Ca2Mg2AgAu3Zn2 (C2), on the lattice of Sr2Mg2AgAu3Zn2 | r2SCAN meta-GGA | nearest-neighbor distance averaged over all atoms: 2.739 Å | average distance from the Ca site to its 8 nearest neighbors: 3.279 Å
Sr3Pb5O8 (I4mm, tetragonal), lattice fixed to that of Ba3Pb5O8 | r2SCAN meta-GGA | nearest-neighbor distance averaged over all atoms: 2.344 Å | average distance from the Sr site to its 4 nearest neighbors: 2.454 Å